crystal & symmetry & case & theory & remark & result \\
\hline
rhombohedral ZnInGaO4 & R3m, rhombohedral & rhodium-on-gallium substitution & DFT-HSE06 & - & lowest stable charge -1 e \\
silicon (100) surface, initially bare with p(2×2) buckled dimers, with 6.8 × 10¹⁴ Cl atoms/cm² adsorbed & - & removal of one surface atom as SiCl(g), cell area 1.18 nm² & RPBE//r2SCAN+rVV10 & not checked against measurements; an upper bound & removal energy (at the easiest site found, with any ligands taken from the surface) 5.04 eV \\
polar orthorhombic (Pca21) HfO2 & - & (111) film at +2% biaxial strain, uniform polarization reversal with oxygen crossing the cation planes, through Pbcm & r2SCAN+rVV10 & not checked against measurements & switching barrier 184.5 meV per formula unit; spontaneous polarization (half the charge switched along c) 71.4 μC/cm²; spontaneous polarization (normal to the film) 40.7 μC/cm² \\
gaseous GaMe2(SMe) & - & name: (methanethiolato)dimethylgallium & CCSD(T)//ωB97X-D3(BJ) & not checked against measurements & vertical ionization energy 8.91 eV; adiabatic ionization energy 8.47 eV; adiabatic electron affinity 0.16 eV; anion vertical detachment energy 1.09 eV \\
a-SiO2 (4.1 OH/nm²) & - & reaction O-[C2H6ClSi]* + MoO2Cl2 → O-MoOCl2(O[C2H6ClSi])* at a full inhibitor layer of dichlorodimethylsilane (bound by SiMe2Cl2 + H* → SiC2H6Cl* + HCl; 2.8 per nm²), supercell area 1.45 nm², p_gas = 10 Pa & transition-state theory on ωB97M-V//r2SCAN+rVV10 & not checked against measurements; one patch of a glass that a learned potential made; the slab has a lower form; with estimated vibrations & log10 of the rate constant of the reaction from the adsorbed state in s⁻¹ (400 °C) 0.0 \\
AlMeCl2 adsorbed on TiN(111), with a full layer of NH in the places of the next N & - & coverage 1.08 per nm², intact & r2SCAN+rVV10 & not checked against measurements; an idealized termination; counts from the monomer, though the vapour can be largely dimers & adsorption energy (negative if bound) -1.69 eV \\
a-Al2O3 (7.2 OH/nm²) & - & C atom (in C12H33HfN4; bonded to 2 H, N and C; C-N 1.48 Å, C-C 1.52 Å) of reacted Hf(NEtMe)4 (turned into C12H33HfN4 (with H from the slab, on O)), areal coverage of 0.45 per square nanometer & r2SCAN ΔSCF on r2SCAN+rVV10 geometries & its lab check passed, but had no case like this; one small patch, and a learned potential made the glass; the surface is metastable, as it has a lower form; other products may be lower & core-level C 1s binding energy (from the vacuum level of the adsorbate-free surface, calibrated to one measured line) 291.28 eV \\
H loss from SiHN(C(CH3)(NCH3))(CH3)* to give SiN(C(CH3)(NCH3))(CH3)* + H* on the Ru(10-11) facet & - & - & optB88-vdW//rev-vdW-DF2 & not checked against measurements & reaction energy (each species adsorbed separately) -0.45 eV \\
the aqueous conversion of [In(C3H2O4)(H2O)4]⁺ (octahedral, singlet, ligand bound by 2 carboxyl O) to [In(C3H3O4)(OH)(H2O)4]⁺ (octahedral, singlet, ligand bound by 1 carboxyl O, protonated at carboxyl O) & - & balanced by liquid water; ligand, in any protonation state: malonate & LC-ωPBE-D3(BJ)/SMD//B3LYP-D4 with no outer waters & not checked against measurements & standard Gibbs energy change at 25 °C 21.0 kJ/mol \\
In(OH)2(H2O)–PH2 + H2O (aqueous In–P cleavage, InP cluster model) & - & no further explicit waters, etchant at 1 mol/L, hydrolysis & PBE0-D3(BJ)/SMD//B3LYP-D4 & this method missed its lab check; includes the metal's uptake of water; the metal may hold too few waters & Gibbs energy of the reactant complex relative to the separated reactants (25 °C) 0.0 kJ/mol; Gibbs energy of the transition state relative to the separated reactants (In-O forms, In-P breaks and H transfer, 25 °C) 125.7 kJ/mol; Gibbs energy of the product complex relative to the separated reactants (25 °C) 53.1 kJ/mol \\
reaction CH3CHC* → CH2CHC* + H* on hexagonal MoSi2(10-11) & - & - & non-spin-polarized r2SCAN+rVV10//rev-vdW-DF2 & the same calculation in rev-vdW-DF2 missed its lab check; these minima needn't be the lowest & forward barrier from the local minimum just before the transition state 1.442 eV; reverse barrier from the local minimum just after the transition state 0.802 eV \\
gas-phase reaction Cu(hfac)(PF3) → Cu(hfac) + PF3 & - & hfac: hexafluoroacetylacetonato & ωB97M(2)//PBE0-D3(BJ) & this method missed its lab check & bond dissociation enthalpy at 298 K 156.4 kJ/mol \\
copper (111) surface with adsorbed NH & - & A = 0.9 nm² & optB88-vdW//rev-vdW-DF2 & at best metastable in rev-vdW-DF2; lies above a mixture of thinner and denser layers in rev-vdW-DF2; may be far too high, as forms that rebuild the surface were set aside & mean formation energy per adsorbate (12.2 per nm², against NH3(g) and H2(g)) 1.69 eV \\
C monomer on bare GaN(10-10) & - & - & r2SCAN+rVV10 & not checked against measurements; the adatom is metastable, as it's lower once it enters or rearranges the surface & adsorption energy from the free atom (negative if bound) -4.842 eV \\
Σ3 (111)[1-10] symmetric tilt CSL boundary in CsCl-type RuAl with Ru substituted by W & - & solute concentration at the boundary of 1 atom/0.62 nm² & DFT-r2SCAN & not checked against measurements; the fracture surfaces are metastable & Rice-Wang change in the work of separation per solute atom (negative if embrittling) (solute left where the cleavage finds it) 0.38 eV; change in the work of separation per area (solute left where the cleavage finds it) 0.10 J/m²; free-surface segregation energy from a substitutional site in bulk RuAl (negative if bound) (solute left where the cleavage finds it) -0.42 eV \\
Mo(110), with half a layer of O in threefold hollows (2×1) & - & O atom (bonded to C) of intact adsorbed CO, coverage 0.89 per nm² & r2SCAN+rVV10 & - & bond length O-C 1.16 Å; height above the adsorbate-free surface's top heavy atom 1.7 Å \\
a-TiO2 (4.1 OH/nm²) & - & reaction [C6H5N]H* + Ru(EtCp)2 → [C6H5N]Ru(EtCp)* + EtCpH (Ru(EtCp)2 = bis(ethylcyclopentadienyl)ruthenium) at a full inhibitor layer of aniline (bound by aniline + OH* → C6H6N* + H2O; 2.7 per nm²), supercell area 1.46 nm², p_gas = 10 Pa & transition-state theory on optB88-vdW//r2SCAN+rVV10 & not checked against measurements; an unconfirmed saddle; one patch of a glass that a learned potential made; with estimated vibrations & Arrhenius activation energy of the reaction from the adsorbed state (250 °C) 2.35 eV; log10 of the rate constant of the reaction from the adsorbed state in s⁻¹ (250 °C) -9.9; log10 of the reverse rate constant in s⁻¹ (250 °C) 5.1; log10 of the reaction probability per collision (250 °C) -15.4 \\
dissociative electron attachment to gas-phase SnH3(CF3) yielding H⁻ and SnH2(CF3) & - & - & CCSD(T)//ωB97X-D3(BJ) & not checked against measurements & thermochemical threshold energy at 0 K 2.52 eV \\
tetragonal WSi2 & I4/mmm, tetragonal & aluminum-on-tungsten substitution & RPBE + defect scattering theory & not checked against measurements; only the initial slope, as a whole at.% may add far less; may not be converged with the cell's size; spin-orbit coupling would change it & residual resistivity in the dilute limit (averaged over directions) 122 μΩ cm per at.% \\
dissociative electron attachment to gas-phase ZrHF3 yielding F⁻ and ZrHF2 & - & - & r2SCAN-D4//ωB97X-D3(BJ) & not checked against measurements & thermochemical threshold energy at 0 K 3.55 eV \\
amorphous SiOC (9 at.% C, no H, modeled as Si42C10O64) & - & one HCl molecule, most favorable site in one cell, center to nearest glass atom 3.31 Å before insertion, shortest contact after insertion 2.15 Å for H–O, no thermal motion & r2SCAN+rVV10 & the glass is a bond-switching model; for the intact gas, which may also react with the glass & harmonic wavenumber of the guest with the glass held still (highest mode) 2820 cm-1; harmonic wavenumber of the guest with the glass held still (2nd highest mode) 320 cm-1; harmonic wavenumber of the guest with the glass held still (3rd highest mode) 180 cm-1; harmonic wavenumber of the guest with the glass held still (4th highest mode) 80 cm-1; harmonic wavenumber of the guest with the glass held still (5th highest mode) 70 cm-1; harmonic wavenumber of the guest with the glass held still (6th highest mode) 60 cm-1 \\
rhombohedral Al5Mo & R-3c, rhombohedral & Mo-rich by 0.2 at.% & r2SCAN + transition-state theory with r2SCAN vibrations & this method missed its lab check on diffusion in compounds; a lower path may exist & Arrhenius activation energy at 300 °C of the net-transport (not tracer) diffusivity of Al (along c) 1.29 eV; log10 of the net-transport (not tracer) diffusivity of Al in cm²/s at 100 °C (along c) -19.8; log10 of the net-transport (not tracer) diffusivity of Al in cm²/s at 300 °C (along c) -13.7; log10 of the net-transport (not tracer) diffusivity of Al in cm²/s at 400 °C (along c) -12.0; prefactor of the net-transport (not tracer) diffusivity of Al (along c) 0.004 cm²/s; activation volume of the net-transport (not tracer) diffusivity of Al (along c) 0.89 atomic volumes \\
H3PO4-assisted hydrolysis of the Si–O bond in Si(CH3)(OH)2-OSiH3 (a low-k organosilicate cluster model) in aqueous solution & - & 3 extra explicit H2O, [etchant] = 1 M, direct, adduct-free alternative to the lowest pathway found & ωB97M-V/C-PCM//B3LYP-D4 & this method missed its lab check & Gibbs energy barrier at 25 °C (largest rise from the reactants or any minimum reached first) 116.0 kJ/mol \\
interstitial hydrogen near the interface between SiO2 and Si(111) & - & on the a-SiO2 side, 0.1 Å from interface 2, bonds to Si: 2 at charge +1, 1 at charge -1 & TASK & one site in one model; shallow levels aren't counted & stable charge with the Fermi level at the VBM of Si 1 e; stable charge with the Fermi level at the CBM of Si -1 e \\
amorphous Si2N2O with 1.7 NH2, 3.4 OH and 3.4 NH per nm² & - & reaction O-H* + PH3 → O-PH2* + H2, 1.18 nm² cell, gas at 10 Pa & transition-state theory on r2SCAN+rVV10 & this method missed its lab check on sticking probabilities; its edge-sharing tetrahedra may be unusually reactive; one patch of a glass that a learned potential made; the slab has a lower form; with estimated vibrations & log10 of the net rate per site in s⁻¹, ignoring competing reactions (150 °C) -27.8; log10 of the net rate per site in s⁻¹, ignoring competing reactions (250 °C) -22.3; log10 of the net rate per site in s⁻¹, ignoring competing reactions (350 °C) -18.5; log10 of the net rate per site in s⁻¹, ignoring competing reactions (450 °C) -15.8 \\
bare NiAl(110) & - & reaction MoCl5 → MoCl4* + Cl* at a full inhibitor layer of aniline (bound by aniline → C6H6N* + ½ H2; 4.3 per nm²), 0.92 nm² cell, gas at 10 Pa & transition-state theory on r2SCAN+rVV10 & not checked against measurements; from a constrained structure, not a true saddle; the adsorbed precursor is ionized, so this holds only at about one per cell; the inhibitors move aside, over an unknown barrier; the product can fall back, so it assumes a further step that takes 1 s; the top may be a constrained point on the way into the layer; with estimated vibrations & log10 of the net rate per site in s⁻¹, ignoring competing reactions (250 °C) -12.1; log10 of the net rate per site in s⁻¹, ignoring competing reactions (400 °C) -9.5; log10 of the net rate per site in s⁻¹, ignoring competing reactions (550 °C) -9.4 \\
butanal adsorbed on β-Si3N4(0001) with 6.0 NH2 and 6.0 NH per nm² & - & coverage 0.67 per nm², intact & HSE06-D3//r2SCAN+rVV10 & not checked against measurements; at best metastable, as a reacted form is lower in r2SCAN+rVV10 & adsorption energy (negative if bound) -0.53 eV \\
w-Al0.67Sc0.33N:Ga with Ga at 50% of cation sites & - & fully relaxed, single Ga24Sc16Al8N48 SQS & r2SCAN+rVV10 & - & longitudinal sound speed along c at open circuit 7.47 km/s \\
one N atom replacing one O atom in amorphous In-Ga-Zn oxide (In:Ga:Zn atomic ratio 4:2:3) & - & O site with Ga–O = 1.83 Å, Zn–O = 2.03 Å and In–O = 2.18 Å before defect formation & DD-PBE0 & a learned potential made the glass; not checked against measurements, and a related check on crystals missed; one site in one model & transition level below conduction band (+1/-1) 0.86 eV; transition level above valence band (+1/-1) 2.14 eV \\
gas-phase dissociative ionization e⁻ + AlH2Et → AlHEt⁺ + H + 2 e⁻ & - & - & CCSD(T)//ωB97X-D3(BJ) & not checked against measurements & thermochemical threshold energy at 0 K 10.12 eV \\
distorted, bare (100) slab of cubic TaN & - & surface N atom (bonded to 5 Ta, and to Al of the adsorbate; 0.5 Å below the adsorbate-free surface's top heavy atom) beside intact adsorbed AlMe3, areal coverage of 0.65 per square nanometer & PBEsol ΔSCF on r2SCAN+rVV10 geometries & its lab check passed, but had no case like this; the thin slab distorts; the surface is metastable, as it has a lower form; the slab is probably too thin, so it may be 0.4 eV off & core-level N 1s binding energy (from the Fermi level, calibrated to one measured line) 397.94 eV; core-level N 1s binding-energy shift (relative to the substrate's own line) -0.69 eV \\
Sn in place of one Ni atom 0.3 Å below the Ni/Si-terminated NiSi(111) surface & - & axes b < a < c, Sn relaxes off the site & BEEF-vdW on rescaled rev-vdW-DF2 geometries & the same calculation in rev-vdW-DF2 missed its lab check on pure metals; metastable, as the impurity lies lower away from the site; reference state: metastable, as a structure with a displaced host atom lies over 1 eV lower & segregation energy (from the like site 4.0 Å deep, negative if this site is favored) -3.11 eV \\